| Formula | Symmetry | Case | Functional | Remark | Result |
|---|---|---|---|---|---|
| hexagonal Hf1 N2 W1 | P-6m2, hexagonal | P-6m2 ordering, 25% unlike pairs | PBEsol | - | theoretical band gap 0.00 eV |
| HfTiFe2H2 | Amm2 | - | MACE-MPA-0 (machine-learned potential) | without LO-TO splitting | top optical phonon 1098 cm-1 |
| Ti4VCN4 | Immm | -1% biaxial strain in the (001) plane | PBEsol | - | density of states within about 0.2 eV of the Fermi level 0.432 states/eV per atom; energy relative to the unstrained cell 3.844 meV/atom; mean in-plane stress, positive in tension -6.638 GPa |
| trigonal Cu3 In1 | P-3m1, trigonal | at 2 GPa | LDA | - | lattice constant a 2.769 Å; lattice constant c 8.111 Å; density 9.415 g/cm³; mean distance to the nearest neighbour 2.513 Å |